First-principles data

## AgCu$_{4}$NiSn$_{2}$ (R3m, #160)
DFT (PBE) results
remark: doubtful: it includes the strain energy of another functional's geometry
formation energy: 0.06 eV per atom

## ordered Ge$_{0.625}$Si$_{0.375}$ (Cm, #8), ε_[010] = -1%, uniaxial
GFN1-xTB (tight binding) results
energy relative to the unstrained cell: 0.831 meV/atom
uniaxial stress, positive in tension: -1.089 GPa